Calculated properties

compound  symmetry  case  method  remark  result
Rb5Co2O4  P-1  -  PBEsol  -  largest atomic spin magnetic moment 2.139 μ_B
alpha-PbO2-type tin(IV) oxide  -  tungsten on the tin site, sublattice concentration 1/8  r2SCAN  doubtful: differences from other cells or methods may come from unequal k-meshes, smearings or other settings  largest atomic spin magnetic moment 0.986 μ_B
Ruddlesden-Popper dibarium stannate  I4/mmm, tetragonal  carbon on the oxygen site (next to 1 Sn), 25% C-doped  HSE06  doubtful  largest atomic spin magnetic moment 1.212 μ_B
MoO2Cl2  -  F substituting for O (site 2 of 2) in a sheet, 1 in 8  r2SCAN  doubtful: the result may have an error that comes from the set-up or the analysis  largest atomic spin magnetic moment 0.241 μ_B
In18Ga6SbSe23  P31m, trigonal  -  r2SCAN+D3(BJ)  doubtful  largest atomic spin magnetic moment 0.034 μ_B
A-type gadolinium sesquioxide  -  -  LDA  -  largest atomic spin magnetic moment 6.867 μ_B
Cs2MnF5  P4/mmm  -  TASK  not the ground state  largest atomic spin magnetic moment 3.851 μ_B
FeBi2  I4/mcm  (101) surface, 6.5 Å film  HSE12  doubtful: the result may have an error that comes from the set-up or the analysis  largest atomic spin magnetic moment 3.312 μ_B
L12 MnPd3  -  (1 1 1) surface, t_film = 4.4 Å  PBEsol  -  largest atomic spin magnetic moment 4.085 μ_B
Rb2NaMnF6  I4/mmm, tetragonal  (1 0 0) surface, t_film = 11.7 Å  r2SCAN  -  largest atomic spin magnetic moment 3.432 μ_B
γ-CuMoO4  P-1  -  vdW-DF-C09  -  largest atomic spin magnetic moment 0.514 μ_B
Pd9NiIn2  P4/mmm, tetragonal  iron on the palladium site (site 3 of 4), sublattice concentration 1/18  HISS  -  largest atomic spin magnetic moment 3.601 μ_B
PbVO3  P4mm, tetragonal  -  HSE06  -  largest atomic spin magnetic moment 1.004 μ_B
Ba2EuReO6  Fm-3m, cubic  (1 1 0) surface, t_film = 11.9 Å  HSE06  not the ground state  largest atomic spin magnetic moment 6.625 μ_B
BaZrSiO5  C2/c, monoclinic  neutral hydrogen interstitial defect, supercell of 32 atoms  HSE06  doubtful: differences from other cells or methods may come from unequal k-meshes, smearings or other settings  largest atomic spin magnetic moment 0.541 μ_B
KFeTi2O6  C2/c  -  LDA+U  not the ground state  largest atomic spin magnetic moment 4.080 μ_B
scheelite-type BaWO4  I41/a  Gd substituting for Ba, 12.5% Gd  r2SCAN  -  largest atomic spin magnetic moment 6.985 μ_B
Mn2AuN  R-3m, rhombohedral  (11-20) surface, t_film = 5.7 Å  HISS  -  largest atomic spin magnetic moment 3.742 μ_B
MgNiP2O7  C2, monoclinic  -  r2SCAN-L  -  largest atomic spin magnetic moment 1.688 μ_B
Li4MoO5  P-1, triclinic  phosphorus on the oxygen site (site 2 of 5), sublattice concentration 1/20  BEEF-vdW  doubtful: differences from other cells or methods may come from unequal k-meshes, smearings or other settings  largest atomic spin magnetic moment 0.333 μ_B
CsReF6  R-3, rhombohedral  (11-20) surface, t_film = 12.1 Å  r2SCAN  -  largest atomic spin magnetic moment 1.111 μ_B
CrClBr2  C2/m  -  r2SCAN+rVV10+SOC  -  largest atomic spin magnetic moment 3.016 μ_B; magnitude of the largest atomic orbital magnetic moment 0.005 μ_B
Ba2VO4  I4/mmm, tetragonal  -  MS0  -  largest atomic spin magnetic moment 0.979 μ_B
LaCrS3  Pnma, orthorhombic  -  BEEF-vdW  -  largest atomic spin magnetic moment 2.921 μ_B
BaCrSeO6  C2, monoclinic  -  mBJ  -  largest atomic spin magnetic moment 1.713 μ_B
SrCaZnPAs  Cmc21, orthorhombic  neutral zinc antisite on the phosphorus site, supercell of 30 atoms  r2SCANh  doubtful: the result may have an error that comes from the set-up or the analysis  largest atomic spin magnetic moment 0.153 μ_B
AgCuFe2O4  P-6m2, hexagonal  -  r2SCAN+rVV10  -  largest atomic spin magnetic moment 4.053 μ_B
MoBiF6  R-3  -  r2SCAN  -  largest atomic spin magnetic moment 1.993 μ_B
titanium(IV) oxide-II  Pbcn, orthorhombic  rhenium on the titanium site, sublattice concentration 1/8  HSE06  doubtful  largest atomic spin magnetic moment 1.679 μ_B
magnesium metagermanate ilmenite  -  tungsten on the germanium site, sublattice concentration 1/8  r2SCAN  doubtful  largest atomic spin magnetic moment 1.045 μ_B
TiMnO4  I-4m2, tetragonal  (1 0 0) surface, t_film = 7.4 Å  BLYP  -  largest atomic spin magnetic moment 2.627 μ_B
Mn2CoO6  P-31m, trigonal  two-dimensional structure, 1L nanosheet  r2SCAN  -  largest atomic spin magnetic moment 2.894 μ_B